Simulation summary

(1 0 0) Cs₂VF₄ surface (I4/mmm), 10.6 Å film by DFT-PBEsol (remark: not the ground state) => computed band gap 0.00 eV